We ran r2SCAN+U on hexagonal F6 K2 Mn1 (space group P63mc) and found that its shear modulus is 15 GPa and its Young's modulus is 39 GPa.
We ran a fit to the RPA's screening (on r2SCAN's bands) on tetragonal Be1 S2 Zn1 (space group P-4m2) and found that its inverse range of the screening is 1.31 Å⁻¹.
When RbAuZn (space group P-3m1) is calculated with LDA, the net magnetic moment is 0.00 μB per atom.
We ran r2SCAN+D4 on BiOF (space group Pnma) and found that its formation energy is -1.98 eV per atom.
We ran r2SCAN on monoclinic Cs1 O4 Pu1 (space group P21/c) and found that its calculated band gap is 1.74 eV.
When Cs4KSiBiAs2 (space group P21/m) is calculated with r2SCAN, the formation energy is -0.54 eV per atom.
We ran r2SCAN on rhombohedral Cr1 Ge5 Se1 Te6 (space group R3m) and found that its density is 5.86 g/cm³, its energy above competing phases is 42 meV/atom, its cohesive energy is 3.15 eV/atom and its states at Fermi level is 0.19 per eV per atom.
When monoclinic Se2 Ta1 (space group C2/m) is calculated with r2SCAN, the ratio of the second-greatest to the greatest of the three principal plasma energies is 0.48, the share of sunlight that a flat surface absorbs is 57 %, the transmittance of daylight through a film 10 nm thick is 45 %, the plasmonic quality −ε1/ε2 at 633 nm is 0.00, the reflectance at 633 nm is 45 % and the contrast of the reflectance between polarisations at 633 nm is 30 points.
We ran r2SCAN on rhombohedral Fe6 Ge4 Tb1 (space group R-3m) and found that its shear modulus is 63 GPa and its Young's modulus is 164 GPa.
We ran r2SCAN on Cd3Ga2Si2As4S4 (space group P-4) and found that its volume is 23.4 Å³ per atom.
When rhombohedral Be1 Co3 Si4 (space group R-3m) is calculated with anisotropic Eliashberg theory in PBEsol, the superconducting temperature by anisotropic Eliashberg theory is 0.3 K.
When cubic Ir1 Re1 W6 (space group Pm-3) is calculated with r2SCAN, the volume is 15.6 Å³ per atom.
We ran phonons at Γ and the response to a field (r2SCAN) on trigonal C1 Si1 (space group P-3m1) (temperature: 900, bands: hse06, carriers: holes, doping: 19) and found that its static permittivity, as AMSET was given it is 9.6 and its polar phonon's effective energy is 115 meV.
We ran r2SCAN on strontium-intercalated graphite (SrC6) and found that its volume is 11.4 Å³ per atom.
When W2Ga4Ge (space group P4/mbm) is calculated with r2SCAN+rVV10, the width of the hyperbolic range of photon energy is 0.00 eV, the chroma C* is 8, the lightness L* is 79, the redness a* is 3, the yellowness b* is 7 and the least plasma energy over polarisations is 3.73 eV.
We ran r2SCAN on trigonal K1 O9 Sr2 Ta3 (space group P-3m1) and found that its least plasma energy over polarisations is 3.98 eV, its ratio of the second-greatest to the greatest of the three principal plasma energies is 1, its share of sunlight that a flat surface absorbs is 37 %, its transmittance of daylight through a film 10 nm thick is 98 %, its plasmonic quality −ε1/ε2 at 633 nm is 3.91 and its reflectance at 633 nm is 78 %.
When PtS (space group P42/mmc) is calculated with r2SCAN+rVV10, the net magnetic moment is 0.00 μB per atom.
We ran r2SCAN+rVV10 on In2C3Te3 (space group P3m1) and found that its volume is 25.0 Å³ per atom.
We ran Meep, on r2SCAN on cubic Bi1 Nb6 Sn1 (space group Pm-3) and found that its wire-grid extinction ratio at 365 nm is 35.9 dB and its wire-grid transmittance at 365 nm is 66 %.
We ran r2SCAN+rVV10 on tetragonal Al2 Mg1 Sc1 (space group P42/mmc) and found that its formation energy is -0.35 eV per atom.
We ran r2SCAN on cubic perovskite BaNbO3 and found that its density is 6.70 g/cm³, its energy above competing phases is -21 meV/atom and its cohesive energy is 6.51 eV/atom.
When orthorhombic Lu3 S4 (space group Cmmm) (spin-orbit: if heavy) is calculated with the Boltzmann equation for a metal (r2SCAN, scaled by Ziman's formula, with PBEsol's spin-orbit correction), the phonon-limited resistivity at 77 K by Ziman's formula in r2SCAN, with any correction for spin-orbit coupling is 3.81 μΩ cm.
When monoclinic Lu1 O4 Y1 (space group Cm) is calculated with r2SCAN, the lattice thermal conductivity along a at 300 K by the Boltzmann equation in r2SCAN is 17.85 W/(m K), the lattice thermal conductivity along b at 300 K by the Boltzmann equation in r2SCAN is 16.75 W/(m K), the lattice thermal conductivity along c at 300 K by the Boltzmann equation in r2SCAN is 12.53 W/(m K), the free path beyond which half of the heat is carried at 300 K by the Boltzmann equation in r2SCAN is 55.5 nm, the mean lattice thermal conductivity with one isotope of each element at 300 K by the Boltzmann equation in r2SCAN is 15.72 W/(m K) and the share of the heat-carrying phonons' scattering that is by four-phonon collisions at 300 K by the Boltzmann equation in r2SCAN is 2.7 %.
When Si2Te (space group Cmcm) is calculated with r2SCAN+rVV10, the shear modulus is 22 GPa and the Young's modulus is 54 GPa.
When orthorhombic O6 Sr3 W1 (space group Pnma) is calculated with r2SCAN+U, the density is 6.31 g/cm³ and the energy above competing phases is -21 meV/atom.
We ran PBEsol on tetragonal Ag3 Pd2 Zn1 (space group P4/mmm) and found that its resistivity at 300 K is 2.4 μΩ cm.
We ran r2SCAN+U on monoclinic Cr1 Li3 O8 P2 (space group C2/m) and found that its density is 3.29 g/cm³ and its energy above competing phases is 13 meV/atom.
When tetragonal Mg2 N2 Zn1 (space group I4/mmm) (temperature: 300, grain: 20) is calculated with Boltzmann equation in PET-MAD, on a structure that the potential relaxed and DFT didn't, the mean lattice thermal conductivity in grains of 20 nm at 300 K by the Boltzmann equation in a learned potential is 11.21 W/(m K).
When tetragonal Ag3 Ti4 (space group I4/mmm) is calculated with r2SCAN, the volume is 17.1 Å³ per atom.
When a (001) slab of orthorhombic Ag1 Ca1 La1 S2 Se1 (space group Pnma) is calculated with r2SCAN, the surface energy is 0.50 J/m².
When tetragonal Al1 Mo2 Tc3 W1 (space group P4/mmm) is calculated with r2SCAN, the bulk modulus is 267 GPa.
We ran r2SCAN on monoclinic Mg1 Mn4 Ni1 O12 Sr2 (space group C2/m) (temperature: 300) (remark: without scattering by spins) and found that its lattice thermal conductivity in its best direction at 300 K by the Boltzmann equation in r2SCAN is 17.36 W/(m K), its mean lattice thermal conductivity with one isotope of each element at 300 K by the Boltzmann equation in r2SCAN is 13.45 W/(m K), its lattice thermal conductivity along a at 300 K by the Boltzmann equation in r2SCAN is 17.36 W/(m K), its lattice thermal conductivity along b at 300 K by the Boltzmann equation in r2SCAN is 16.73 W/(m K) and its lattice thermal conductivity along c at 300 K by the Boltzmann equation in r2SCAN is 5.62 W/(m K).